DFT results

## ZrNi3P2 (C2/m)
r2SCAN results
bulk modulus B_0: 202 GPa